Computed values

DFT (r2SCAN) predicts that the (101) surface plane of iron distannide (FeSn2) (I4/mcm, tetragonal) has a work function of 4.3 eV.

hybrid DFT (HSE06) gives AlMnO3 (Pnma, orthorhombic) a calculated least direct gap of 3.42 eV, a density of 4.46 g/cm³ and an energy above competing phases of 40 meV/atom.